Simulation summary

| Crystal | Space group | Method | Remark | ΔE<sub>mix</sub> vs. C2/m Ba<sub>2</sub>LaNbO<sub>6</sub> and C2/m Ca<sub>2</sub>LaNbO<sub>6</sub> [meV per atom] |
|---|---|---|---|---|
| NbLaCaBaO<sub>6</sub> | Cm, monoclinic | WC | doubtful: the cell and its end members may not have kept one structure | 13.35 |